amorphous Zn28.1In11.6Sn4.9O55.4 was studied in r2SCAN+rVV10 (remark: a learned potential made the glass), where its density equals 6.203 g/cc, its Young modulus equals 104 GPa, its average number of nearest neighbors per cation equals 4.80, its mean bond length ⟨d⟩ equals 2.053 Å and its ΔEf equals -1.64 eV/atom.

amorphous Si18.2Zr13.5Al2O66.3 was studied in r2SCAN meta-GGA (remark: a learned potential made the glass), where its static k value equals 9.52.

amorphous Si24Mg14.1O62 was studied in r2SCAN+rVV10 (remark: a learned potential made the glass), where its density equals 2.602 g/cc, its Young modulus equals 85.2 GPa, its average number of nearest neighbors per cation equals 4.24, its mean bond length ⟨d⟩ equals 1.787 Å and its ΔEf equals -2.97 eV/atom.

amorphous Hf29.3Zr4O66.7 was studied in r2SCAN with HSE06's shift (remark: a learned potential made the glass), where its theoretical optical band gap Eg from the Tauc plot equals 5.31 eV and its refractive index (633 nm) equals 2.121.

amorphous Ta23.5Si2.6Zr1.8Hf1.5O70.6 was studied in r2SCAN meta-GGA (remark: a learned potential made the glass), where its static k value equals 15.9.

amorphous Hf20.7Si9Zr3.7O66.7 was studied in r2SCAN meta-GGA (remark: a learned potential made the glass), where its static k value equals 14.2.

Within r2SCAN+rVV10, amorphous GeAsPSe (atomic ratio Ge:As:P:Se = 16:44:7:33) (remark: a learned potential made the glass) is found to have a density of 4.449 g/cc, a Young modulus of 22.8 GPa, an average coordination number of 2.83, a mean bond length ⟨d⟩ of 2.430 Å and a ΔEf of -0.00897 eV/atom.

Within r2SCAN+rVV10, amorphous GeTeSe (atomic ratio Ge:Te:Se = 37:26:37) (remark: a learned potential made the glass) is found to have a density of 4.820 g/cc, a Young modulus of 22.9 GPa, an average coordination number of 2.73, a mean bond length ⟨d⟩ of 2.501 Å and a ΔEf of -0.0893 eV/atom.

Within r2SCAN+rVV10, amorphous Hf29.8Mg2.4Nb1.7O66.2 (remark: a learned potential made the glass) is found to have a density of 8.977 g/cc, a Young modulus of 148 GPa, an average number of nearest neighbors per cation of 6.27, a mean bond length ⟨d⟩ of 2.092 Å and a ΔEf of -3.64 eV/atom.

Within r2SCAN with HSE06's shift, amorphous As3Te2Se5 (remark: a learned potential made the glass) is found to have a refractive index (1550 nm) of 3.278.

amorphous Ge22Si12Te66 was studied in HSE06 hybrid DFT (remark: a learned potential made the glass), where its theoretical energy gap excluding band tails equals 1.42 eV.

amorphous AsSbTe (atomic ratio As:Sb:Te = 34:14:52) was studied in r2SCAN+rVV10 (remark: a learned potential made the glass), where its density equals 5.521 g/cc, its Young modulus equals 20.0 GPa, its average coordination number equals 2.61, its mean bond length ⟨d⟩ equals 2.718 Å and its ΔEf equals 0.0785 eV/atom.